Simulation summary

Within a mean-field microkinetic model on RPBE//rev-vdW-DF2 (worse than guessing on published processes), thermal ALD Ru on Ru(10$\bar{1}$1), pulse sequence Ru(EtCp)2 → HCOOH (doses: 10 Pa for 2 s then 100 Pa for 10 s, with 5 s purges) (remark: this model missed its lab check; the model has no sink for the precursor's carbon, so any that stays limits growth; no growth of Ru; that may be false, as this functional puts deposition too far uphill) is found to have a net Ru growth per cycle (100 °C) of 0.00 atoms/nm², a net Ru growth per cycle (200 °C) of 0.00 atoms/nm², a net Ru growth per cycle (300 °C) of 0.00 atoms/nm² and a net Ru growth per cycle (400 °C) of 0.00 atoms/nm².